compound & space group & system & method & remark & unpaired-spin count for q = -1 & unpaired-spin count for q = -2 \\
\hline
orthorhombic SrBa2O3 & Immm, orthorhombic & V_{Sr} & r²SCAN with HSE06 band edges & further charges may be stable & 1 & 0.00 \\